We ran GGA-PBE on In<sub>2</sub>Al<sub>2</sub>SbAs<sub>2</sub>P in Pmm2 (3/3 superlattice) (remark: doubtful: the gap is so narrow that the bands may be inverted) and found that its reciprocal of the direction-averaged inverse hole effective mass is 0.107 m0.